- bare Cu(111), C atom (bonded to 2 H, C and Al, and to Cu of the surface) of intact adsorbed AlEt3, coverage 1.14 per nm²: r²SCAN on r²SCAN+rVV10 geometries ground-state partial charge on C from Bader analysis -0.54 e, Bader charge of C with the core hole (hole charge included) -1.25 e, adsorbate Bader electron gain in the core-hole state (overstates charge transfer) 0.63